First-principles data

Formula & Symmetry & Functional & Volume per atom [Å³ per atom] \\
\hline
Co4Sb4TeSe3 & #146 & GGA-PBEsol & 18 \\
CaAu2Sn2 & #11 & PET-OMat-S (machine-learned potential) & 25 \\